compound  case  theory  remark  Mo 3d5/2 binding energy (referenced to the Fermi level, calibrated to one measured line) [eV]  E<sub>B</sub>(Mo 3d5/2) − E<sub>B</sub>(substrate Mo 3d5/2) [eV]
uncovered (110) face of molybdenum  surface Mo atom (bonded to 10 Mo, and to 2 C of the adsorbate; level with the adsorbate-free surface's top heavy atom; one of 2 alike) beside intact adsorbed Mo(C6H6)2, coverage 0.89 per nm²  PBEsol ΔSCF on r2SCAN+rVV10 geometries  its lab check passed, but had no case like this; partly dissociated, with a bond stretched by over 18%  227.65  -0.25